HfO2(101) (P42/nmc)/Ga2S3(010) (Cc) heterostructure | r²SCAN+rVV10 with HSE06 band edges | valence band offset ΔEv (positive if lower in Ga2S3): -2.38 eV | conduction band offset ΔEc (positive if lower in Ga2S3): 0.94 eV
Si3N4(11-20) (P63/m)/BaAl2Te4(100) (P4/nbm) heterostructure | r²SCAN+rVV10 with HSE06 band edges | valence band offset ΔEv (positive if lower in BaAl2Te4): -2.64 eV | conduction band offset ΔEc (positive if lower in BaAl2Te4): 1.14 eV
SrBi2Ta2O9(110) (Cmc21)/BeO(10-10) (P63mc) heterostructure | r²SCAN+rVV10 with HSE06 band edges | valence band offset ΔEv (positive if lower in BeO): 0.83 eV | conduction band offset ΔEc (positive if lower in BeO): -5.02 eV
SrS(100) (Fm-3m)/MoO3(100) (Pnma) heterostructure | r²SCAN+rVV10 with HSE06 band edges | valence band offset ΔEv (positive if lower in MoO3): 2.68 eV | conduction band offset ΔEc (positive if lower in MoO3): 2.90 eV
R-3m B6P(01-12) on Pmc21 AlGaN2(010) [wurtzite (10-10)] | r²SCAN+rVV10 with HSE06 band edges | valence band offset ΔEv (positive if lower in AlGaN2): 0.85 eV | conduction band offset ΔEc (positive if lower in AlGaN2): -0.34 eV
RbLaSe2(11-20) (R-3m)/SrO(100) (Fm-3m) heterostructure | r²SCAN+rVV10 with HSE06 band edges | valence band offset ΔEv (positive if lower in SrO): 1.20 eV | conduction band offset ΔEc (positive if lower in SrO): -0.70 eV
R-3m Bi2GeTe4(0001) on I4/mmm BaO2(001) | r²SCAN+rVV10 with HSE06 band edges | valence band offset ΔEv (positive if lower in BaO2): 0.59 eV
Cu2WS4(001) (I-42m)/NiSi3P4(100) (I-42m) heterostructure | r²SCAN+rVV10 with HSE06 band edges | valence band offset ΔEv (positive if lower in NiSi3P4): -0.82 eV | conduction band offset ΔEc (positive if lower in NiSi3P4): 0.57 eV
CaBr2(100) (Pnnm)/ZnSnAs2(110) (I-42d) heterostructure | r²SCAN+rVV10 with HSE06 band edges | valence band offset ΔEv (positive if lower in ZnSnAs2): -2.64 eV | conduction band offset ΔEc (positive if lower in ZnSnAs2): 2.60 eV
Ge(110) (Fd-3m)/InGaP2(100) (P-4m2) [zincblende (110)] heterostructure | r²SCAN+rVV10 with dielectric-dependent hybrid r²SCAN band edges (remark: not checked against measurements) | valence band offset ΔEv (positive if lower in InGaP2): 0.96 eV | conduction band offset ΔEc (positive if lower in InGaP2): -0.32 eV
Pnma TaVO5(100) on P42/mnm TiO2(101) | r²SCAN+rVV10 with HSE06 band edges | valence band offset ΔEv (positive if lower in TiO2): -1.31 eV | conduction band offset ΔEc (positive if lower in TiO2): -1.19 eV
Y3TaO7(110) (C2221)/HfO2(111) (Fm-3m) heterostructure | r²SCAN+rVV10 with HSE06 band edges | valence band offset ΔEv (positive if lower in HfO2): 0.20 eV | conduction band offset ΔEc (positive if lower in HfO2): -0.17 eV